Relaxed structures from a DFT study of W at the coincidence interface of Ir(111) with N-terminated wurtzite AlN(000-1)

They can include metastable forms and reference structures, such as a clean host or a free molecule. Learned potentials proposed many of the starting structures, and made any amorphous part.

A slab (Al36Ir68N36W, net moment 5.9 μB), relaxed in r2SCAN with the first 30 atoms held:
141
Lattice="8.1561 4.7089 0 -8.1561 4.7089 0 0 0 34.36" pbc="T T F"
N -0.908 1.564 13.789
N -3.626 3.134 13.798
N 1.811 3.134 13.798
N -3.626 6.273 13.789
N 1.811 6.273 13.789
N -0.908 7.843 13.798
N -6.345 4.703 13.885
N -0.908 4.703 13.885
N 4.53 4.703 13.885
Al -2.703 1.592 14.441
Al 2.735 1.592 14.441
Al 0.014 3.104 14.441
Al -2.753 4.704 14.441
Al 2.684 4.704 14.441
Al 8.121 4.704 14.441
Al 0.016 6.301 14.441
Al -2.704 7.813 14.441
Al 2.733 7.813 14.441
Ir -2.273 2.333 16.893
Ir 3.165 2.333 16.893
Ir 0.44 2.362 16.893
Ir -6.345 4.703 16.882
Ir -3.609 4.707 16.893
Ir -0.908 4.703 16.882
Ir 1.828 4.707 16.893
Ir 4.53 4.703 16.882
Ir 7.265 4.707 16.893
Ir 0.446 7.042 16.893
Ir -2.278 7.071 16.893
Ir 3.159 7.071 16.893
N -2.717 1.568 6.5
N -5.436 6.277 6.5
N 0.001 6.277 6.5
N 0.001 3.136 6.635
N -2.719 4.706 6.635
N 2.718 4.706 6.635
N -2.718 7.845 6.635
N 2.719 7.845 6.635
N 0 9.415 6.635
Al -0.979 1.567 6.965
Al -3.588 3.073 6.965
Al 1.849 3.074 6.965
Al -6.307 4.769 6.956
Al -0.869 4.769 6.956
Al 4.568 4.769 6.956
Al -3.697 6.276 6.965
Al 1.74 6.276 6.966
Al -0.869 7.782 6.965
N -0.892 1.565 8.91
N -3.633 3.148 8.908
N 1.804 3.148 8.908
N -6.352 4.691 8.896
N -0.915 4.691 8.896
N 4.522 4.691 8.896
N -3.61 6.274 8.91
N 1.827 6.274 8.91
N -0.915 7.857 8.908
Al -5.441 6.27 9.41
Al -0.003 6.271 9.41
Al 5.434 6.271 9.41
Al -0.003 3.139 9.451
Al 5.435 3.139 9.451
Al -2.715 4.704 9.451
Al 2.722 4.704 9.451
Al 2.716 7.848 9.451
Al 0.004 9.413 9.451
N -5.443 6.266 11.341
N -0.006 6.266 11.341
N 5.431 6.266 11.341
N -5.442 3.142 11.362
N -0.005 3.143 11.362
N 5.432 3.142 11.362
N -2.711 4.703 11.362
N 2.726 4.703 11.362
N 0.008 9.412 11.362
Al -0.91 1.565 11.893
Al -3.625 3.132 11.898
Al 1.813 3.132 11.898
Al -6.343 4.706 11.927
Al -0.906 4.706 11.927
Al 4.531 4.706 11.927
Al -3.628 6.274 11.893
Al 1.809 6.274 11.893
Al -0.906 7.841 11.898
Ir -0.909 1.564 19.11
Ir 1.821 1.558 19.09
Ir -4.997 3.914 19.09
Ir -2.268 3.932 19.091
Ir 0.442 3.912 19.09
Ir 3.17 3.93 19.091
Ir 5.877 3.912 19.09
Ir -3.628 6.273 19.113
Ir -0.899 6.266 19.091
Ir 1.81 6.273 19.11
Ir 4.539 6.268 19.091
Ir 0.45 8.639 19.092
Ir 0.46 0.785 21.321
Ir -3.625 3.124 21.279
Ir -0.916 3.14 21.318
Ir 1.802 3.14 21.28
Ir 4.524 3.134 21.319
Ir -4.984 5.481 21.315
Ir -2.265 5.497 21.323
Ir 0.447 5.48 21.311
Ir 3.177 5.492 21.321
Ir 5.886 5.477 21.311
Ir -0.899 7.848 21.278
Ir 1.805 7.849 21.318
Ir -2.269 2.352 23.533
Ir 0.456 2.352 23.542
Ir -6.347 4.703 23.522
Ir -0.903 4.702 23.521
Ir 1.809 4.702 23.537
Ir 4.531 4.708 23.522
Ir 7.243 4.701 23.537
Ir 0.448 7.059 23.534
Ir 3.174 7.062 23.543
Ir 3.178 2.345 23.551
Ir -3.63 4.714 23.556
Ir -2.274 7.056 23.561
Ir -0.898 1.565 25.736
Ir 3.155 3.886 25.749
Ir 1.818 6.276 25.735
Ir 0.42 8.607 25.734
Ir 1.835 1.586 25.768
Ir -4.955 3.928 25.778
Ir -2.302 3.918 25.75
Ir 0.481 3.911 25.761
Ir 5.901 3.894 25.781
W -3.617 6.275 25.791
Ir -0.923 6.296 25.776
Ir 4.54 6.305 25.751
Ir 0.478 0.689 27.828
Ir -0.955 3.152 27.834
Ir 3.208 5.442 27.823
Ir 1.71 7.868 27.841
Ir 4.43 3.162 27.869
Ir -2.253 5.391 27.857
Ir 0.49 5.531 27.859
Ir -4.951 5.572 27.897
Ir 5.899 5.574 27.86

A slab (Al36Ir68N36W, net moment 5.9 μB), relaxed in r2SCAN with the first 30 atoms held:
141
Lattice="8.1561 4.7089 0 -8.1561 4.7089 0 0 0 34.36" pbc="T T F"
N -0.908 1.564 13.789
N -3.626 3.134 13.798
N 1.811 3.134 13.798
N -3.626 6.273 13.789
N 1.811 6.273 13.789
N -0.908 7.843 13.798
N -6.345 4.703 13.885
N -0.908 4.703 13.885
N 4.53 4.703 13.885
Al -2.703 1.592 14.441
Al 2.735 1.592 14.441
Al 0.014 3.104 14.441
Al -2.753 4.704 14.441
Al 2.684 4.704 14.441
Al 8.121 4.704 14.441
Al 0.016 6.301 14.441
Al -2.704 7.813 14.441
Al 2.733 7.813 14.441
Ir -2.273 2.333 16.893
Ir 3.165 2.333 16.893
Ir 0.44 2.362 16.893
Ir -6.345 4.703 16.882
Ir -3.609 4.707 16.893
Ir -0.908 4.703 16.882
Ir 1.828 4.707 16.893
Ir 4.53 4.703 16.882
Ir 7.265 4.707 16.893
Ir 0.446 7.042 16.893
Ir -2.278 7.071 16.893
Ir 3.159 7.071 16.893
N -2.717 1.568 6.5
N -5.436 6.277 6.5
N 0.001 6.277 6.5
N 0.001 3.136 6.635
N -2.719 4.707 6.635
N 2.718 4.707 6.635
N -2.718 7.845 6.635
N 2.719 7.845 6.635
N -0.001 9.416 6.635
Al -0.979 1.567 6.965
Al -3.588 3.074 6.965
Al 1.849 3.074 6.965
Al -6.307 4.77 6.956
Al -0.87 4.77 6.956
Al 4.568 4.77 6.956
Al -3.697 6.276 6.966
Al 1.74 6.276 6.966
Al -0.869 7.783 6.965
N -0.892 1.565 8.91
N -3.633 3.148 8.908
N 1.804 3.148 8.909
N -6.352 4.691 8.896
N -0.915 4.691 8.896
N 4.522 4.691 8.896
N -3.61 6.274 8.91
N 1.827 6.274 8.91
N -0.915 7.857 8.908
Al -5.441 6.27 9.41
Al -0.003 6.27 9.41
Al 5.434 6.27 9.41
Al -0.003 3.139 9.451
Al 5.435 3.139 9.451
Al -2.715 4.704 9.451
Al 2.722 4.704 9.451
Al 2.716 7.848 9.451
Al 0.004 9.413 9.451
N -5.443 6.266 11.341
N -0.006 6.266 11.341
N 5.431 6.266 11.34
N -5.442 3.142 11.362
N -0.005 3.142 11.362
N 5.433 3.142 11.362
N -2.711 4.703 11.362
N 2.726 4.703 11.362
N 0.008 9.412 11.362
Al -0.91 1.565 11.893
Al -3.625 3.132 11.898
Al 1.812 3.132 11.898
Al -6.343 4.706 11.927
Al -0.906 4.706 11.927
Al 4.531 4.706 11.927
Al -3.628 6.274 11.893
Al 1.809 6.274 11.893
Al -0.906 7.841 11.898
Ir -0.912 1.564 19.107
Ir 1.821 1.559 19.09
Ir -4.997 3.916 19.094
Ir -2.269 3.93 19.093
Ir 0.441 3.914 19.088
Ir 3.169 3.932 19.096
Ir 5.876 3.912 19.09
Ir -3.626 6.275 19.11
Ir -0.896 6.267 19.095
Ir 1.811 6.275 19.109
Ir 4.537 6.268 19.092
Ir 0.449 8.642 19.092
Ir 0.459 0.788 21.319
Ir -3.628 3.13 21.293
Ir -0.913 3.141 21.32
Ir 1.811 3.136 21.296
Ir 4.519 3.144 21.325
Ir -4.99 5.474 21.298
Ir -2.267 5.495 21.318
Ir 0.442 5.484 21.299
Ir 3.177 5.49 21.324
Ir 5.897 5.487 21.287
Ir -0.913 7.847 21.293
Ir 1.8 7.844 21.318
Ir -2.274 2.35 23.532
Ir 0.455 2.355 23.543
Ir 3.166 2.355 23.536
Ir -6.346 4.704 23.518
Ir -3.635 4.701 23.538
Ir -0.912 4.709 23.519
Ir 1.808 4.704 23.534
Ir 7.239 4.705 23.531
Ir -2.264 7.058 23.545
Ir 0.442 7.061 23.539
Ir 3.169 7.066 23.544
Ir 4.504 4.695 23.564
Ir -0.891 1.58 25.743
Ir -2.294 3.9 25.743
Ir 5.901 3.919 25.749
Ir -3.635 6.295 25.741
Ir 1.821 6.264 25.74
Ir 0.417 8.623 25.742
Ir 1.832 1.629 25.786
Ir -4.966 3.915 25.759
Ir 0.515 3.913 25.785
W 3.132 3.901 25.848
Ir -0.905 6.299 25.761
Ir 4.531 6.291 25.75
Ir 0.458 0.704 27.834
Ir -0.969 3.193 27.832
Ir 4.497 3.19 27.848
Ir -2.298 5.374 27.835
Ir 3.191 5.438 27.85
Ir 1.698 7.89 27.832
Ir -4.932 5.478 27.867
Ir 0.472 5.54 27.867
Ir 5.916 5.506 27.855

A slab (Al36Ir68N36W, net moment 5.9 μB), relaxed in r2SCAN with the first 30 atoms held:
141
Lattice="8.1561 4.7089 0 -8.1561 4.7089 0 0 0 34.36" pbc="T T F"
N -0.908 1.564 13.789
N -3.626 3.134 13.798
N 1.811 3.134 13.798
N -3.626 6.273 13.789
N 1.811 6.273 13.789
N -0.908 7.843 13.798
N -6.345 4.703 13.885
N -0.908 4.703 13.885
N 4.53 4.703 13.885
Al -2.703 1.592 14.441
Al 2.735 1.592 14.441
Al 0.014 3.104 14.441
Al -2.753 4.704 14.441
Al 2.684 4.704 14.441
Al 8.121 4.704 14.441
Al 0.016 6.301 14.441
Al -2.704 7.813 14.441
Al 2.733 7.813 14.441
Ir -2.273 2.333 16.893
Ir 3.165 2.333 16.893
Ir 0.44 2.362 16.893
Ir -6.345 4.703 16.882
Ir -3.609 4.707 16.893
Ir -0.908 4.703 16.882
Ir 1.828 4.707 16.893
Ir 4.53 4.703 16.882
Ir 7.265 4.707 16.893
Ir 0.446 7.042 16.893
Ir -2.278 7.071 16.893
Ir 3.159 7.071 16.893
N -2.717 1.569 6.5
N -5.436 6.278 6.5
N 0.002 6.277 6.5
N 0.001 3.136 6.635
N -2.719 4.707 6.635
N 2.719 4.707 6.635
N -2.717 7.845 6.635
N 2.72 7.845 6.635
N 0 9.416 6.635
Al -0.978 1.567 6.966
Al -3.588 3.074 6.965
Al 1.85 3.074 6.965
Al -6.306 4.77 6.957
Al -0.869 4.77 6.957
Al 4.568 4.77 6.957
Al -3.697 6.276 6.965
Al 1.74 6.276 6.966
Al -0.869 7.783 6.965
N -0.891 1.565 8.91
N -3.633 3.148 8.908
N 1.804 3.149 8.909
N -6.352 4.691 8.896
N -0.915 4.691 8.896
N 4.523 4.691 8.896
N -3.61 6.274 8.91
N 1.827 6.274 8.91
N -0.914 7.857 8.908
Al -5.44 6.271 9.41
Al -0.003 6.271 9.41
Al 5.434 6.271 9.41
Al -0.002 3.139 9.451
Al 5.435 3.139 9.451
Al -2.715 4.704 9.451
Al 2.723 4.704 9.451
Al 2.716 7.848 9.451
Al 0.004 9.413 9.451
N -5.443 6.267 11.34
N -0.006 6.267 11.34
N 5.431 6.267 11.34
N -5.442 3.143 11.362
N -0.005 3.143 11.362
N 5.433 3.143 11.362
N -8.148 4.704 11.362
N -2.711 4.704 11.362
N 2.727 4.704 11.362
Al -0.91 1.565 11.893
Al -3.624 3.132 11.898
Al 1.813 3.132 11.898
Al -6.343 4.706 11.927
Al -0.906 4.706 11.927
Al 4.532 4.706 11.927
Al -3.628 6.274 11.893
Al 1.809 6.274 11.893
Al -0.906 7.841 11.898
Ir -0.912 1.564 19.108
Ir 1.819 1.558 19.089
Ir -4.997 3.913 19.091
Ir -2.268 3.93 19.093
Ir 0.439 3.912 19.095
Ir 3.167 3.931 19.09
Ir 5.877 3.911 19.091
Ir -3.627 6.271 19.107
Ir -0.897 6.266 19.091
Ir 1.808 6.274 19.11
Ir 4.536 6.265 19.095
Ir 0.449 8.642 19.096
Ir 0.46 0.775 21.299
Ir -3.622 3.136 21.295
Ir -0.912 3.14 21.327
Ir 1.81 3.134 21.296
Ir 4.52 3.139 21.321
Ir -4.989 5.482 21.314
Ir -2.271 5.499 21.288
Ir 0.448 5.475 21.32
Ir 3.184 5.494 21.3
Ir 5.893 5.48 21.314
Ir -0.908 7.836 21.293
Ir 1.806 7.841 21.321
Ir -2.268 2.346 23.545
Ir 0.46 2.349 23.537
Ir 3.167 2.352 23.541
Ir -6.344 4.702 23.518
Ir -3.621 4.702 23.529
Ir 1.809 4.699 23.532
Ir 4.534 4.708 23.52
Ir 7.254 4.698 23.536
Ir -2.257 7.054 23.535
Ir 0.454 7.063 23.543
Ir 3.182 7.057 23.541
Ir -0.884 4.692 23.563
Ir -0.891 1.584 25.741
Ir -4.951 3.919 25.742
Ir -2.281 3.914 25.738
Ir -3.635 6.296 25.745
Ir 1.807 6.264 25.743
Ir 1.799 1.628 25.79
Ir 3.106 3.911 25.773
Ir 5.915 3.905 25.753
Ir -0.905 6.286 25.75
Ir 4.53 6.297 25.765
Ir 0.43 8.617 25.755
W 0.488 3.905 25.853
Ir -0.929 3.198 27.843
Ir 4.54 3.229 27.829
Ir -4.937 5.413 27.847
Ir -2.302 5.451 27.85
Ir 1.907 7.912 27.826
Ir 0.404 0.711 27.86
Ir 0.465 5.416 27.86
Ir 5.974 5.379 27.852
Ir 3.133 5.488 27.866
